DFT results

According to DD-PBE0 on HSE06 geometries, the Mn_{Ga}–V_{N} complex in hexagonal GaN (charge -1, spin 2, about C1 symmetry, nucleus: Ga with 3 N at 1.95 to 1.98 Å, 2.83 Å from the atom with the most spin) (remark: may be spin-contaminated; the isotropic part lacks core polarization) has a gallium-69 contact hyperfine constant of -59.9 MHz and a ⁶⁹Ga anisotropic hyperfine parameter b (A∥ = a + 2b) of -2.83 MHz.